formula; symmetry; system; method; remark; result; measured
Nb3ZrO8; Cmmm; +1.2% biaxial strain in the (010) plane; r2SCAN meta-GGA; -; "cell length a 7.166 Å; b lattice parameter 9.911 Å; c-axis lattice parameter 3.583 Å; D_calc 6.499 g/cm³; nearest-neighbor distance averaged over all atoms 2.165 Å; shortest Zr–X distance (X in the first shell) 2.196 Å"; -
Sb5As3; R3m; -; DFT (PBE); -; "cell length a 8.349 Å; c-axis lattice parameter 11.28 Å; D_calc 6.098 g/cm³; nearest-neighbor distance averaged over all atoms 2.781 Å"; -
pyrite-type magnesium difluoride; -; -; DFT (PBEsol); -; "cell length a 4.940 Å; D_calc 3.432 g/cm³; nearest-neighbor distance averaged over all atoms 2.018 Å; closest interatomic contact involving magnesium 2.018 Å"; MgF2 (tetragonal, P42/mnm): density = 3.177 g/cm³ (single crystal, 298 K)
monoclinic NbHf2TiC4; C2/m; -1.6% biaxial strain in the (100) plane; r2SCAN meta-GGA; -; "cell length a 10.70 Å; b lattice parameter 3.149 Å; c-axis lattice parameter 5.449 Å; D_calc 10.02 g/cm³; nearest-neighbor distance averaged over all atoms 2.221 Å; shortest Hf–X distance (X in the first shell) 2.260 Å"; -
trigonal WSi3C4; P3m1; -; r2SCAN meta-GGA; -; "cell length a 3.092 Å; c-axis lattice parameter 21.17 Å; D_calc 5.989 g/cm³; nearest-neighbor distance averaged over all atoms 1.913 Å"; -
cubic SrI2 (strontium diiodide); Fm-3m; -; r2SCAN meta-GGA; -; "cell length a 8.044 Å; D_calc 4.358 g/cm³; nearest-neighbor distance averaged over all atoms 3.483 Å; shortest I–X distance (X in the first shell) 3.483 Å; maximum first-shell bond length around iodine 3.483 Å"; SrI2 (Pbca): density = 4.55 g/cm³
BaPb3; R-3m; -1% uniaxial strain along [0001]; DFT-LDA; -; "cell length a 7.209 Å; c-axis lattice parameter 24.94 Å; D_calc 10.11 g/cm³; nearest-neighbor distance averaged over all atoms 3.325 Å; shortest Ba–X distance (X in the first shell) 3.535 Å; maximum first-shell bond length around barium 3.616 Å"; "unstrained BaPb3 (Mg3In type, R-3m): density = 9.62 g/cm³ (single crystal, X-ray density, single-crystal X-ray diffraction); unstrained BaPb3 (hR9, R-3m): a = 7.287, c = 25.77 Å"
hexagonal Ru6LaLuSi4; P6/mmm; at 3 GPa; DFT (PBEsol); -; "cell length a 5.486 Å; c-axis lattice parameter 7.246 Å; D_calc 9.080 g/cm³; nearest-neighbor distance averaged over all atoms 2.525 Å"; -
tetragonal GdAsO4 (gadolinium orthoarsenate); I4_1/amd; -; PBE+U; -; "cell length a 7.251 Å; c-axis lattice parameter 6.431 Å"; a = 7.133, c = 6.358 Å (zircon)
rhombohedral SnGe3; R3m; -1.5% uniaxial strain along [11-20]; r2SCAN meta-GGA; -; "cell length a 4.177 Å; c-axis lattice parameter 20.54 Å; D_calc 5.455 g/cm³; nearest-neighbor distance averaged over all atoms 2.503 Å; shortest Ge–X distance (X in the first shell) 2.454 Å; maximum first-shell bond length around germanium 2.652 Å"; -
wurtzite boron monophosphide; -; at 7.5 GPa; DFT-LDA; -; "cell length a 3.118 Å; c-axis lattice parameter 5.177 Å; D_calc 3.183 g/cm³; nearest-neighbor distance averaged over all atoms 1.915 Å; shortest P–X distance (X in the first shell) 1.915 Å; maximum first-shell bond length around phosphorus 1.935 Å"; BP (sphalerite, F-43m) at ambient pressure: density = 2.9 g/cm³ (low-temperature form)
orthorhombic In4Ni2Sc5; Pbam; -; DFT (PBE); -; "cell length a 7.586 Å; b lattice parameter 17.21 Å; c-axis lattice parameter 3.382 Å"; -
tetragonal TiZrHfGeO8; I-4; -; DFT (PBEsol); -; "cell length a 4.899 Å; c-axis lattice parameter 10.41 Å; D_calc 6.888 g/cm³; nearest-neighbor distance averaged over all atoms 1.868 Å"; -
monoclinic Sn2CuAg5; Pm; -; r2SCAN meta-GGA; -; "cell length a 5.067 Å; b lattice parameter 4.727 Å; c-axis lattice parameter 6.038 Å; D_calc 9.650 g/cm³; nearest-neighbor distance averaged over all atoms 2.873 Å; β (conventional cell) 90.18 °"; -
monoclinic V2Hf2CN3; C2/m; +3% biaxial strain in the (100) plane; r2SCAN meta-GGA; -; "cell length a 10.13 Å; b lattice parameter 3.187 Å; c-axis lattice parameter 5.466 Å; D_calc 9.806 g/cm³; nearest-neighbor distance averaged over all atoms 2.099 Å; shortest V–X distance (X in the first shell) 2.039 Å"; -
trigonal Al3In5N8; P3m1; -; DFT (PBE); -; "cell length a 3.399 Å; c-axis lattice parameter 22.34 Å; D_calc 5.701 g/cm³; nearest-neighbor distance averaged over all atoms 2.017 Å"; -
cubic GaAl3As4; P-43m; -; DFT (PBEsol); -; "cell length a 5.677 Å; D_calc 4.087 g/cm³; nearest-neighbor distance averaged over all atoms 2.458 Å; shortest Ga–X distance (X in the first shell) 2.459 Å; maximum first-shell bond length around gallium 2.459 Å"; -
rock-salt PbTe; Fm-3m; -; DFT (PBEsol); -; "cell length a 6.435 Å; D_calc 8.347 g/cm³; nearest-neighbor distance averaged over all atoms 3.217 Å; shortest Pb–X distance (X in the first shell) 3.217 Å; maximum first-shell bond length around lead 3.217 Å"; a = 6.454 Å (fcc, 298 K), density = 8.164 g/cm³ (rock salt)
hexagonal close-packed metallic rhodium; -; at 6 GPa; r2SCAN meta-GGA; -; "cell length a 2.688 Å; c-axis lattice parameter 4.327 Å; D_calc 12.62 g/cm³; nearest-neighbor distance averaged over all atoms 2.662 Å; shortest Rh–X distance (X in the first shell) 2.662 Å; maximum first-shell bond length around rhodium 2.688 Å"; Rh (fcc, Fm-3m) at ambient pressure: density = 12.4 g/cm³ (293 K)
orthorhombic Mo2S3Te; Imm2; -; PBE+D3(BJ); -; "cell length a 3.233 Å; b lattice parameter 25.42 Å; c-axis lattice parameter 5.566 Å; D_calc 6.037 g/cm³; nearest-neighbor distance averaged over all atoms 2.451 Å; shortest Te–X distance (X in the first shell) 2.689 Å"; -
AgCuAl2; P2/m; -2.4% biaxial strain in the (001) plane; DFT (PBE); -; "cell length a 4.519 Å; b lattice parameter 2.830 Å; c-axis lattice parameter 5.063 Å; D_calc 6.133 g/cm³; nearest-neighbor distance averaged over all atoms 2.666 Å; shortest Cu–X distance (X in the first shell) 2.666 Å"; -
tetragonal Ni3Co3FeMn; P-4m2; +2% biaxial strain in the (001) plane; DFT (PBE); -; "cell length a 3.632 Å; c-axis lattice parameter 6.865 Å; D_calc 8.504 g/cm³; nearest-neighbor distance averaged over all atoms 2.490 Å; shortest Ni–X distance (X in the first shell) 2.481 Å; maximum first-shell bond length around nickel 2.568 Å"; -
alpha-Sn2P2O7; P21/c; -1% biaxial strain in the (001) plane; DFT (PBEsol); -; "cell length a 5.152 Å; b lattice parameter 9.611 Å; c-axis lattice parameter 7.266 Å; D_calc 4.174 g/cm³; nearest-neighbor distance averaged over all atoms 1.638 Å; shortest O–X distance (X in the first shell) 1.520 Å"; unstrained Sn2P2O7 (amorphous): density = 4.009 g/cm³ (289.6 K, amorphous powder)
tetragonal Ni4Fe3Mn3; P4/mmm; +2.4% uniaxial strain along [110]; DFT (PBEsol); doubtful; "cell length a 2.454 Å; c-axis lattice parameter 17.63 Å; D_calc 8.873 g/cm³; nearest-neighbor distance averaged over all atoms 2.440 Å; shortest Fe–X distance (X in the first shell) 2.412 Å; maximum first-shell bond length around iron 2.514 Å"; -